Calculated properties

AgYTe<sub>2</sub> (P-42<sub>1</sub>m)
functional: PBEsol, with the gap widened to HSE06's
ε<sub>∞</sub> (scissor-corrected to the HSE06 gap): 9.7
static relative permittivity ε<sub>r</sub> with the bandgap opened to match HSE06: 20.0

PdCuF<sub>4</sub> (C2/m)
functional: r2SCAN
net magnetization: 0.17 μ_B/atom

Gd<sub>2</sub>NaSe<sub>3</sub> (Immm)
functional: r2SCAN
calculated energy band gap: 0.00 eV

MnCa<sub>3</sub>O<sub>4</sub> (R-3m)
functional: r2SCAN
site magnetic moment (max.): 4.26 Bohr magnetons
magnetization: 0.00 T
magnetic energy difference ΔE = E<sub>other</sub> − E<sub>FM</sub> (lowest-energy other order): -12 meV per magnetic atom

TlSbO<sub>3</sub> (R-3)
functional: HSE06
calculated E<sub>g</sub>^dir: 3.39 eV
calculated SOC-corrected band gap: 3.21 eV

Ca2Al2O5 (Ima2)
functional: HSE06
phonon thermal conductivity in the direction of highest conductivity at 300 K from HSE06 Boltzmann transport calculations: 6.00 W/mK

Al<sub>2</sub>Sr<sub>2</sub>Si<sub>3</sub>(10-1) surface (C2/m)
functional: r2SCAN
E<sub>surf</sub>: 0.70 J/m²

Ti2TaMo2 (R-3m)
functional: OFR2
volume per atom: 16.1 Å³/atom

ZnAgPS<sub>4</sub> (Pna2<sub>1</sub>)
functional: r2SCAN
K<sub>0</sub>: 41 GPa

NbBO4 (I41/amd)
functional: an optimally tuned hybrid (PBE-based, with a spin-orbit correction)
calculated difference between the minimum direct gap and the fundamental gap with the optimally tuned hybrid functional: 0.04 eV

β-Y2Si2O7 (C2/m)
functional: r2SCAN
density: 4.01 g/cm³
ΔE vs. competing phases: -23 meV atom⁻¹
cohesive energy of the solid: 6.91 eV atom⁻¹
experimental value: density = 4.02 g/cm³ (β, theoretical (X-ray) density)

PtHfSi(210) surface (Pnma)
functional: r2SCAN
E<sub>surf</sub>: 1.86 J/m²

Ir<sub>6</sub>Ca<sub>4</sub>O<sub>19</sub> (I23)
functional: r2SCAN
site magnetic moment (max.): 0.64 Bohr magnetons
magnetization: 0.00 T
Fermi-level spin polarization magnitude: 0.00 %
magnetic energy difference ΔE = E<sub>other</sub> − E<sub>FM</sub> (lowest-energy other order): -31 meV per magnetic atom

ternary skutterudite Ge3Ir2S3 (R-3)
functional: HSE06
calculated E<sub>g</sub>^dir: 1.83 eV

LiLaC<sub>2</sub>N<sub>4</sub> (P2<sub>1</sub>/m)
functional: r2SCAN
frequency of the highest optical mode at q = 0 neglecting LO–TO splitting: 2153 cm^-1
wavenumber of the most intense Raman band in the 700–1400 cm⁻¹ region: 1326 cm^-1
Raman efficiency of the most intense line between 700 and 1400 cm⁻¹: 138.7 10⁻⁹ per cm and steradian
peak area of the strongest Raman mode in the 700–1400 cm⁻¹ region normalized to the area of the entire spectrum: 8 %
total Raman efficiency S<sub>tot</sub> in the 700–1400 cm⁻¹ window without LO lines: 171.8 10⁻⁹ per cm and steradian

AgZn2InSe4 (I-42m), temperature: 900, bands: hse06, doping: 19
functional: Boltzmann transport at a constant relaxation time (r2SCAN's bands fitted to HSE06's, with spin-orbit coupling)
S (p = 10¹⁹ cm⁻³, T = 900 K, constant τ): 496 μV/K
conductivity effective mass m*<sub>c</sub> for 10¹⁹ cm⁻³ p-type doping at 900 K: 0.94 m_0
N<sub>v</sub>*K* (p-type, 10¹⁹ cm⁻³, 900 K): 2.2
maximum p-type power factor at 900 K (τ = 10 fs): 56.1 μW/(cm K²)
(S²σ)_max for hole doping along the highest-PF axis (CRTA, τ = 10 fs, T = 900 K): 58.9 μW/(cm K²)
peak σS² along the most favourable axis relative to σS² along the least favourable axis at equal p-type doping (900 K): 1.2

Ti5N4 (I4/m)
functional: r2SCAN+DMFT at 600 K with no U on the anions
∫σ<sub>DMFT</sub>(ω)dω/∫σ<sub>band</sub>(ω)dω for ħω below 0.5 eV: 97 %
DMFT luminous transmittance of a 10 nm thick film: 30.4 %
α<sub>sol</sub> (flat metal surface, DMFT): 36 %
absorption coefficient at a wavelength of 633 nm from dynamical mean-field theory: 81.5 per μm
reflectance at a wavelength of 633 nm from dynamical mean-field theory: 69 %
paramagnetic gap from the DMFT optics calculation: 0.0 eV

Be<sub>2</sub>HgSe<sub>3</sub> (Cc)
functional: Boltzmann equation in r2SCAN
off-diagonal share of the lattice thermal conductivity at 300 K from r2SCAN Boltzmann transport: 5.08 %
average frequency-normalised phonon linewidth at 300 K (Boltzmann transport, r2SCAN): 1.67 %
average lattice thermal conductivity at 300 K from the Boltzmann transport equation with r2SCAN: 3.15 W/mK

Na2Ca2Ta3O10 (I4/mmm)
functional: r2SCAN
current spin polarization (I<sub>maj</sub> − I<sub>min</sub>)/(I<sub>maj</sub> + I<sub>min</sub>): 0.00 %
min. plasma freq. over all directions: 0.05 eV
maximum plasma frequency over all directions: 3.11 eV
resistivity scaling figure of merit ρ<sub>0</sub> × λ: 50.0 10⁻¹⁶ Ω m²
minimum ρλ over the transport axes: 33.4 10⁻¹⁶ Ω m²
rms Fermi velocity: 6.37 10⁵ m/s

AgCrO4 (P-1)
functional: r2SCAN+U
K<sub>0</sub>: 33 GPa

Sr4SnN4 (P-1)
functional: strained cells' stresses (r2SCAN+rVV10)
longitudinal modulus used as AMSET input: 122 GPa

ScCrO3 (Pnma)
functional: HSE06, on the structure from r2SCAN+U
clamped-ion dielectric permittivity ε(∞): 4.87

Mg<sub>3</sub>SeS<sub>2</sub> (Cc)
functional: r2SCAN
lattice thermal conductivity κ<sub>a</sub> at 300 K from r2SCAN BTE calculations: 14.25 W/mK
κ<sub>L</sub> along b at 300 K (r2SCAN, phonon BTE): 12.07 W/mK
lattice contribution to the c-axis thermal conductivity at 300 K from Boltzmann transport theory at the r2SCAN level: 14.32 W/mK
cutoff MFP giving half of the total lattice thermal conductivity at 300 K by the BTE with the r2SCAN meta-GGA: 104.3 nm
isotropic average of the lattice thermal conductivity tensor at 300 K without isotopic disorder (phonon Boltzmann equation, r2SCAN meta-GGA): 14.06 W/mK
four-phonon contribution to the total scattering rate of heat-carrying phonons at 300 K (BTE, r2SCAN): 8.0 %

VIn<sub>2</sub>O<sub>5</sub>(102) surface (Pnma)
functional: r2SCAN
E<sub>surf</sub>: 0.98 J/m²

Bi<sub>2</sub>CoLa<sub>4</sub> (I4/mmm)
functional: r2SCAN+rVV10
volume per atom: 31.7 Å³/atom

stannite Cu2ZnGeS4 (I-42m)
functional: strained cells' stresses (r2SCAN)
longitudinal modulus used as AMSET input: 133 GPa

WV<sub>2</sub>O<sub>6</sub> (P4<sub>2</sub>/mnm)
functional: r2SCAN+U
K<sub>0</sub>: 226 GPa

ordered SiTe<sub>0.5</sub>Se<sub>0.5</sub>(012) surface (Pm)
functional: PBEsol
E<sub>surf</sub>: 0.22 J/m²

AlVMn<sub>2</sub> (Fm-3m)
functional: r2SCAN
density: 5.62 g/cm³
cohesive energy of the solid: 4.04 eV atom⁻¹
density of states at the Fermi energy: 0.418 per eV per atom

Hg<sub>3</sub>SeS<sub>2</sub> (Imm2)
functional: r2SCAN
formation energy per atom: -0.22 eV atom⁻¹

PbBaLi<sub>2</sub>O<sub>4</sub> (I-42m)
functional: r2SCAN
net magnetization: 0.00 μ_B/atom

Al<sub>2</sub>NbTiGe<sub>2</sub> (Amm2), spin-orbit: if heavy
functional: phonons alone in r2SCAN, at 300 K
intrinsic (phonon-limited) resistivity ρ<sub>e</sub>-ph at T = 300 K (r²SCAN plus SOC correction, if any): 30.08 μΩ·cm
electron mean free path λ at 300 K (r2SCAN, with any SOC correction): 7.5 nm